When GaIn3As3Sb (P4/mmm, #123) is calculated with BEEF-vdW, the density of states within about 0.2 eV of the Fermi level is 0.593 states/eV per atom.